First-principles data

* Y₂Ni₂Ga [Immm, orthorhombic], (010) surface, film 10.6 angstroms in thickness: r2SCAN+rVV10 work function 3.85 eV